{"formula": "alpha-quartz silicon(IV) oxide", "sg": "P3_221", "case": "(Hf_Si + V_O) complex, charge +1, spin 1/2, about C1 symmetry, nucleus: O with 1 Si at 1.62 Å and 1 Hf at 1.88 Å, 4.02 Å from the atom with the most spin", "xc": "PBEsol on HSE06 geometries", "remark": "this charge is never the stable one", "isotropic ¹⁷O hyperfine constant A_iso [MHz]": -4.59, "anisotropic ¹⁷O hyperfine coupling constant b (A∥ = a + 2b) [MHz]": -0.54, "¹⁷O nuclear quadrupole coupling e²Qq/h [MHz]": -2.99, "Voronoi spin population of the atom [electrons]": 0.003}
{"formula": "AlSb", "sg": "F-43m", "case": "90° Shockley partial, Burgers vector 1/6⟨112⟩, line along ⟨110⟩, glide plane (111), core structure: glide set, with the double-period reconstruction, dipole array with cores 21 Å apart", "xc": "dielectric-dependent r2SCAN hybrid on r2SCAN geometries", "remark": "not checked against measurements", "total energy per unit length of dislocation line, E_core + Eel + ESF, Al/Sb core average [eV/Å]": 0.475}
{"formula": "the aqueous cleavage of the Si-C bond of Si(CH2SiH3)2F-CH2SiH3 (a cluster model of SiC or SiCO) by OH⁻", "case": "3 further explicit waters, etchant at 1 mol/L, associative path", "xc": "LC-ωPBE-D3(BJ)/SMD//B3LYP-D4", "remark": "this method missed its lab check; the change with temperature is unreliable", "per-bond log10 TST rate (rate in s⁻¹) for 1 M etchant at T = 80 °C": -6.4}
{"formula": "near-interfacial silicon vacancy in a SiO2/Si0.75Ge0.25 heterostructure ((001) orientation, Si0.75Ge0.25 strained in plane to match silicon)", "case": "4.8 Å into the Si0.75Ge0.25 from interface 2, at a site bonded to 1 Ge + 3 Si", "xc": "r²SCAN", "remark": "one site in one model; a nearby site is lower; a lower state of another sort isn't counted; the same calculation in HSE06 missed its lab check", "U_eff (q = +1) [eV]": 0.21, "U_eff (q = 0) [eV]": 0.53}
{"formula": "gaseous W(CO)(N2)", "case": "name: carbonyl(dinitrogen)tungsten", "xc": "ωB97X-D3(BJ)", "remark": "a ground state's spin is unsure", "W–C distance [Å]": 2.007, "central atom–ligand distance d(W–N) [Å]": 2.116, "carbon–tungsten–nitrogen angle [degrees]": 180}
{"formula": "bare Co(0001) slab", "case": "reaction SiMe2(NMe2)2 → SiMe2(NMe2)* + NMe2* (SiMe2(NMe2)2 = bis(dimethylamino)dimethylsilane), 0.84 nm² cell", "xc": "rev-vdW-DF2//r2SCAN+rVV10", "remark": "r2SCAN+rVV10 missed its lab check on barriers; crowded by its periodic images", "energy barrier with respect to the adsorbed state [eV]": 0.86, "transition-state energy relative to the separated reactants [eV]": -0.24}
{"formula": "the gas-phase dissociative electron attachment e⁻ + OsO3F → OsO3⁻ + F", "xc": "PBE0-D3(BJ)//ωB97X-D3(BJ)", "remark": "not checked against measurements", "minimum energy thermochemically required for the reaction at 0 K [eV]": 0.30}
{"formula": "OH on clean Pt(111)", "case": "coverage 0.94 per nm², intact", "xc": "RPBE", "remark": "the same calculation in r2SCAN+rVV10 missed its lab check", "adsorbate binding energy Eb (more negative = stronger binding) [eV]": -1.86}
{"formula": "surface reaction Co(CO)(NO)_ads → Co(NO)_ads + CO_ads on CoSi2(111), Si termination", "xc": "rev-vdW-DF2", "remark": "this method puts whole depositions too far uphill", "surface reaction energy ΔE, each adsorbate in its own cell [eV]": -0.69}
{"formula": "amorphous In-Ga-Zn oxide (In:Ga:Zn = 10:1:1)", "case": "O atom (bonded to 3 In; 3.11 Å from the defect) at an O vacancy holding two H (charge +2; as one H on metal and a hydroxyl; the missing O was bonded to 3 In and 1 Zn; nearest metals In at 1.9 Å, In at 2.3 Å, Zn at 2.6 Å, In at 2.8 Å and In at 3.4 Å)", "xc": "HSE06 on r2SCAN geometries", "remark": "such values missed their lab check; a learned potential made the glass", "¹⁷O quadrupolar coupling constant C_Q [MHz]": -3.68}
{"formula": "bixbyite indium sesquioxide", "sg": "Ia-3", "case": "(Al_In + C_O) complex, charge +2, C1 symmetry, local vibrational mode: the highest of 7", "xc": "RPBE at r2SCAN's lattice", "remark": "its lab check passed, but had no case like this; the structure may be metastable in r2SCAN", "vibrational frequency in the harmonic approximation [cm-1]": 1360}
{"formula": "the aqueous equilibrium [Co(OH)(H2O)5]²⁺ ⇌ [Co(OH)2(H2O)4]⁺ + H⁺", "xc": "ωB97M-V/SMD//B3LYP-D4 with 12 explicit outer waters", "remark": "this method missed its lab check; the method's mean absolute error on like measurements is 1.6 log units", "−log Ka at 25 °C": 5.8, "standard Gibbs free energy of reaction at 25 °C [kJ mol⁻¹]": 32.9}
{"formula": "MeOH adsorbed on β-Si3N4(0001) with 6.0 F and 6.0 NH per nm²", "case": "coverage 0.67 per nm², intact", "xc": "r2SCAN+rVV10", "surface deformation energy [eV]": 0.06, "adsorbate deformation energy [eV]": 0.01, "adsorbate-surface interaction energy relative to the deformed fragments [eV]": -0.60, "non-local van der Waals contribution to the adsorption energy [eV]": -0.17, "change in vibrational zero-point energy (ZPE) due to adsorption [eV]": 0.05, "highest harmonic wavenumber of the adsorbate [cm-1]": 3787}
{"formula": "a single Ir adatom on Ir(111) with In in a quarter of its top layer", "xc": "GGA-PBEsol", "remark": "not checked against measurements; the added element's arrangement is assumed", "activation energy for adatom hopping along the easiest direction [eV]": 1.038, "barrier for replacement of a surface-layer atom by the adatom (exchange process) [eV]": 1.223}
{"formula": "bare Cu(111) slab", "case": "reaction Hf(NMe2)4 → C8H23HfN4* + H* (by C-H scission; Hf(NMe2)4 = tetrakis(dimethylamido)hafnium) at a full inhibitor layer of acetic acid (bound by AcOH → C2H3O2* + ½ H2; 6.7 per nm²), less one molecule per cell,, 1.48 nm² cell", "xc": "r2SCAN+rVV10", "remark": "not checked against measurements; a product has no bond to the surface, and might desorb", "reaction energy with the products still adsorbed, referenced to the separated reactants [eV]": 0.13}
{"formula": "zinc-blende InP", "sg": "F-43m", "case": "Pb on In's site, charge +1, no free-carrier scattering, 1e20 defects/cm³, 300 K, relaxation-time approximation", "xc": "r2SCAN + T-matrix and Boltzmann transport", "remark": "this method missed its lab check on dopants that give free carriers; the defect's scattering is probably a little low", "phonon frequency at 50% thermal conductivity accumulation [THz]": 1.2, "phonon MFP at 50% thermal conductivity accumulation [nm]": 300}
{"formula": "amorphous mixed oxide of indium, gallium and zinc in the atomic proportions 1:1:2", "case": "O atom (bonded to 1 In, 1 Ga and 2 Zn; 2.43 Å from the defect) at an O vacancy (charge +2; the missing O was bonded to 2 In and 2 Zn; nearest metals In at 2.0 Å, Zn at 2.4 Å, In at 2.5 Å, Zn at 3.2 Å and Zn at 3.3 Å)", "xc": "r²SCAN", "remark": "such values missed their lab check; a learned potential made the glass; includes a lasting rearrangement of the glass", "¹⁷O quadrupolar coupling constant C_Q [MHz]": -2.95, "EFG asymmetry parameter η": 0.67}
{"formula": "a-In-Zn-O (cation ratio In:Zn = 1:3)", "case": "O atom (bonded to 2 In and 2 Zn; 3.68 Å from the defect) at interstitial H (charge -1; as a hydroxyl; nearest metals In at 2.3 Å, Zn at 2.4 Å, Zn at 2.6 Å, In at 2.7 Å and Zn at 2.7 Å)", "xc": "HSE06 on r2SCAN geometries", "remark": "such values missed their lab check; a learned potential made the glass; it may ionize in a larger cell; metals trap two of the electrons, and in HSE06 such forms are almost never as stable as charge +1; the sign means little, as η is near 1", "¹⁷O quadrupolar coupling constant C_Q [MHz]": -1.69}
{"formula": "La3RuI3", "sg": "P2_1/m", "case": "r2SCAN structure, axes b < a < c", "xc": "PBEsol + Boltzmann transport with a constant mean free path", "remark": "not checked against measurements; without dispersion, so weakly bound layers or chains may lie too far apart; its Fermi surface is small, so slight doping could change this greatly; it has a gap, or nearly one, in some functional, so may be no metal", "transverse Lorentz-force magnetoresistance Δρ/ρ (mean over three axes, B × MFP = 100 T nm) [%]": 6.5, "transverse Lorentz-force magnetoresistance Δρ/ρ (mean over three axes, B × MFP = 1000 T nm) [%]": 130, "longitudinal orbital MR (three-axis average, field × mean free path = 100 T nm) [%]": 4.1, "longitudinal orbital MR (three-axis average, field × mean free path = 1000 T nm) [%]": 35}
{"formula": "an isolated pair of neutral Co and Cs atoms", "case": "lowest electronic state found, relative to the separate atoms", "xc": "scalar-relativistic ωB97M-V", "remark": "not checked against measurements", "energy relative to the separated atoms at R = 2.2 Å [eV]": 0.488, "energy relative to the separated atoms at R = 2.4 Å [eV]": -0.189}
{"formula": "O vacancy with 2 added H near the a-SiO2/a-InGaZnO4 interface (model 2)", "case": "1.3 Å into the amorphous InGaZnO4 from interface 2", "xc": "HISS", "remark": "one site in one model; the glass itself may hold the carrier; the passivant doesn't stay bonded at the defect; an unsure charge correction; the same calculation in HSE06 missed its lab check", "thermodynamic charge-state transition energy (+4/+2) measured from the valence band top of amorphous InGaZnO4 [eV]": 2.94}
{"formula": "amorphous Al2O3 with 7.2 OH per nm²", "case": "reaction HCOOH → CHO2* + H*, 1.11 nm² cell", "xc": "rev-vdW-DF2//r2SCAN+rVV10", "remark": "not checked against measurements; one patch of a glass that a learned potential made; the slab has a lower form", "reaction energy with the products still adsorbed, referenced to the separated reactants [eV]": -1.30}
{"formula": "ferroelectric orthorhombic (Pca2_1) Hf0.5Zr0.5O2(001) sandwiched between TiN(110) electrodes under short-circuit conditions", "case": "8 cation planes thick, ordered alloy, rock-salt TiN strained to fit the film, abrupt single-domain model, polarization counted from cubic fluorite, planes counted from the interface that the polarization points away from", "xc": "r2SCAN+rVV10", "remark": "not checked against measurements", "average atoms-in-molecules (AIM) charge per cation in cation layer 7 [e]": 2.65, "average atoms-in-molecules (AIM) charge per cation in cation layer 8 [e]": 2.44}
{"formula": "acid hydrolysis of the Si–N bond in the silicon nitride cluster model Si(NHSiH3)2(OH)-NHSiH3 by H3O⁺ in aqueous solution", "case": "3 further explicit waters, etchant at 1 mol/L, associative path", "xc": "PBE0-D3(BJ)/SMD//B3LYP-D4", "remark": "this method missed its lab check; the change with temperature is unreliable; ωB97M-V's Si-N barriers are far below those from measured etch rates", "per-bond log10 TST rate (rate in s⁻¹) for 1 M etchant at T = 80 °C": 3.2, "per-bond log10 TST rate (rate in s⁻¹) for 1 M etchant at T = 160 °C": 3.2}
{"formula": "subsurface interstitial H under the Mo(110) surface", "case": "the most weakly bound atom of an adsorbed layer of 14.3 H atoms/nm² (8 per cell), with the others left on the surface, most stable site 2.15 to 4.3 Å deep", "xc": "rev-vdW-DF2", "maximum displacement of a substrate atom due to all H atoms in the supercell [Å]": 0.13, "host deformation energy E_def (per cell, all H atoms combined) [eV]": 0.35}
{"formula": "SiC (carborundum)", "sg": "F-43m", "case": "intrinsic stacking fault on (111)", "xc": "HSE06 on r2SCAN geometries", "planar fault energy [mJ/m²]": 7.5}
{"formula": "silicon-rich hydrogenated amorphous silicon nitride (SiN:H) with 13% H (modelled as Si52N56H16)", "case": "reaction Si-H + HF → Si-F + H2 of one molecule with one Si-H bond, at one 1.49 Å bond picked for a low product, with the attacked Si bonded to 1 H and 3 N, and the leaving H to 1 Si", "xc": "transition-state theory on r2SCAN+rVV10", "remark": "not checked against measurements; the glass is a bond-switching model; no tunnelling or back reaction", "common logarithm of the preexponential factor A in s⁻¹ (T = 25 °C, zero-point contribution included)": 14.2, "decadic logarithm of the rate coefficient in s⁻¹ for a molecule in the site neighbouring the bond at 400 °C": 4.3, "log10 of the number of reactions per bond per second at 400 °C when equilibrated with the gas at 1 bar": -1.6, "common logarithm of the preexponential factor A in s⁻¹ (T = 400 °C, zero-point contribution included)": 13.6, "decadic logarithm of the rate coefficient in s⁻¹ for a molecule in the site neighbouring the bond at 900 °C": 8.2, "log10 of the number of reactions per bond per second at 900 °C when equilibrated with the gas at 1 bar": 1.7}
{"formula": "Zn-doped zincblende Al0.75Sc0.25N (18.8% cation substitution) with charge-compensating vacancies on 6.25% of the N sites", "case": "stress-free, one quasi-random Al27Sc12Zn9N45 cell", "xc": "HSE06 on r2SCAN+rVV10 geometries", "remark": "this method missed its lab check", "computed band-gap energy (counting any defect levels) [eV]": 1.8}
{"formula": "amorphous In-Ga-Zn oxide (In:Ga:Zn = 5:1:3)", "case": "O atom (bonded to 3 In; 1.69 Å from the defect) at interstitial H (charge +1; as a hydroxyl; nearest metals In at 2.5 Å, In at 2.5 Å, In at 3.0 Å, In at 3.0 Å and In at 3.0 Å)", "xc": "r²SCAN", "remark": "such values missed their lab check; a learned potential made the glass", "¹⁷O quadrupolar coupling constant C_Q [MHz]": 2.96, "EFG asymmetry parameter η": 0.70}
{"formula": "Re adatom on free-standing graphene with a hexavacancy (one six-membered ring missing) whose 6 rim atoms are replaced by O", "xc": "rev-vdW-DF2 on r2SCAN+rVV10 geometries", "remark": "the same calculation in r2SCAN+rVV10 missed its lab check; a second code binds it more weakly", "penetration transition-state energy vs. free atom [eV]": 0.30}
{"formula": "the gas-phase dissociative ionization e⁻ + NbOCl → NbO + Cl⁺ + 2 e⁻", "xc": "CCSD(T)//ωB97X-D3(BJ)", "remark": "not checked against measurements; some of this molecule's thresholds have a large triples correction", "minimum energy thermochemically required for the reaction at 0 K [eV]": 17.34}
{"formula": "gas-phase reaction W(SiMe3)Cl5 → WCl5 + SiMe3", "xc": "PBE0-D3(BJ)", "d(W-Si) to the leaving ligand in the reactant [Å]": 2.616, "summed Wiberg-Mayer bond order to the departing ligand": 0.58, "relaxed force constant of the cleaved bond, before cleavage [N/m]": 83, "q_Bader(leaving ligand) in the reactant [e]": 0.55, "bond snapping energy (electronic, unrelaxed fragments) [kJ mol⁻¹]": 210}